Calculated properties

Q: What does r2SCAN+rVV10 give for orthorhombic Zn2LaSrSi2 [Pmma]?
A: The electronic DOS in a window of about ±0.4 eV centered on the Fermi energy is 0.466 states/eV per atom.

Q: What does rev-vdW-DF2 give for hexagonal W3TaSe8 [P-6m2]?
A: The electronic DOS in a window of about ±0.4 eV centered on the Fermi energy is 0.227 states/eV per atom.